compound, space group, system, method, result
orthorhombic CH3Cl3Sn, Pnma, pressure: 1 GPa, HSE06+D3, theoretical smallest direct gap 5.219 eV
cubic AgCr4Se8Zn, F-43m, -, PBEsol, bulk modulus B_0 80 GPa